Calculated properties

When the initial uptake of MoCl5 after the inhibitor acetylacetone (enol) (100 Pa; a full layer wherever it stays) on bare Mo(110) versus AlN(0001), with NH2 on three in four of the top Al atoms and NH3 on the rest (precursor at 10 Pa) is calculated with transition-state theory on rev-vdW-DF2//r2SCAN+rVV10 (no better than guessing on published processes) (remark: this method missed its lab check on sticking probabilities; first steps on ideal surfaces, not a film's selectivity; the limits are for a further step that takes 1 s or no time; this approach missed its lab check on selectivity; uptake on AlN may be too low; uptake on Mo(110) is rough), the lower bound on the orders of magnitude by which uptake is faster on Mo(110) than on AlN at 250 °C is -3.3, the lower bound on the orders of magnitude by which uptake is faster on Mo(110) than on AlN at 400 °C is -5.5, the lower bound on the orders of magnitude by which uptake is faster on Mo(110) than on AlN at 550 °C is -6.9, the log10(uptake rate on Mo(110) / uptake rate on AlN) at 250 °C, upper limit is 4.6, the log10(uptake rate on Mo(110) / uptake rate on AlN) at 400 °C, upper limit is 1.0 and the log10(uptake rate on Mo(110) / uptake rate on AlN) at 550 °C, upper limit is 0.8.